First-principles data

r2SCAN meta-GGA run on Ca2PbF8 (space group C2/m, #12) finished: ⟨q_Bader⟩(Ca) = 1.71 e, ⟨q_Bader⟩(Pb) = 2.54 e, ⟨q_Bader⟩(F) = -0.75 e
r2SCAN meta-GGA run on La2FeNiGe4 (space group Amm2) finished: fractional change in magnetic moment per fractional change in volume = 0.98, bulk modulus = 91.6 GPa
r2SCAN meta-GGA run on SrPdP (space group P213, #198) finished: CIE 1976 lightness = 71, CIELAB red-green coordinate a* = 1, color parameter b* = 8, C* (CIELAB color) = 8
r2SCAN meta-GGA run on potassium neodymium tetraphosphate (KNdP4O12) (space group P21, #4) finished: EFG V_zz (K) = 2.21 ×10²¹ V/m², η of the EFG at K = 0.66, K quadrupolar coupling magnitude = 3.23 MHz, highest pure quadrupole resonance frequency of potassium = 1.73 MHz